| Compound | Space group | Theory | Calculated band-gap energy [eV] |
|---|---|---|---|
| orthorhombic K$_{3}$Yb(BO$_{3}$)$_{2}$ | Pnnm | r2SCAN | 0.68 |
| monoclinic TlBSe$_{2}$S | Cc | HSE06 | 1.73 |
| CsBaVSe4 | P21/m | HSE06 | 1.90 |
| C14H14IN3O3S | P-1 | HSE06 | 3.60 |
| tetragonal RbPu$_{2}$Br$_{5}$ | I4/mcm | HSE06 | 0.79 |
| trigonal FrGdMo$_{2}$O$_{8}$ | P$\bar{3}$m1 | HSE06 | 5.53 |
| rhombohedral Ga$_{4}$B$_{6}$O$_{15}$ | R3 | HSE06 | 6.62 |
| Sr5P4 | Cmce | HSE06 | 1.49 |